Within HSE06, AuGeAs in P3m1 is found to have an atomic volume of 19.2 Å³/atom. Within r²SCAN, Mg<sub>5</sub>ZnS<sub>2</sub>Se<sub>2</sub>Te<sub>2</sub> in P1 is found to have an atomic volume of 26.5 Å³/atom. Within LDA, ordered Ge<sub>0.25</sub>Si<sub>0.75</sub> in Pmn2<sub>1</sub> is found to have an atomic volume of 20.1 Å³/atom. Within r²SCAN, Cu<sub>2</sub>Si in R-3m is found to have an atomic volume of 12.9 Å³/atom.